[Co(C3H2O4)2(H2O)2]⁻ in aqueous solution (octahedral, singlet, ligand bound by 4 carboxyl O; ligand, in any protonation state: malonate) was studied in B3LYP-D4/C-PCM with no outer waters, where its shortest bond length from Co to the ligand's carboxyl O equals 1.869 Å, its longest bond length from Co to the ligand's carboxyl O equals 1.889 Å and its bond length from Co to water equals 1.979 Å.